Computed values

We ran SevenNet-0 (machine-learned potential) on SnAuNi in I4/mmm, tetragonal (-0.75% axial strain in the [100] direction) and found that its energy relative to the unstrained cell is 0.253 meV/atom and its uniaxial stress, positive in tension is -0.611 GPa.
We ran rev-vdW-DF2 on GaBP2 in R3m (+3% uniaxial strain along [1-100], other dimensions held) and found that its energy relative to the unstrained cell is 8.560 meV/atom and its uniaxial stress, positive in tension is 5.543 GPa.